First-principles data

- rhombohedral ordered PbHgS1.5Te0.5 (R3m): r2SCAN meta-GGA orientationally averaged effective hole mass (harmonic average) 0.776 mₑ
- monoclinic C6H6INO (P21): r2SCAN+D3(BJ) orientationally averaged effective hole mass (harmonic average) 1.726 mₑ
- monoclinic ordered Hf0.8Zr0.2S2 (C2/m), shear strain of +4.5% between the [010] and [001] directions: rev-vdW-DF2 orientationally averaged effective hole mass (harmonic average) 0.719 mₑ, strain energy 7.265 meV atom⁻¹, stress in shear 2.344 GPa
- MgTiN2 (Pnma): SG4 orientationally averaged effective hole mass (harmonic average) 0.400 mₑ